Calculated properties

W3S2Te4 in P3m1 | HSE06 (remark: doubtful: it includes the strain energy of another functional's geometry) | ΔH_f: -0.28 eV per atom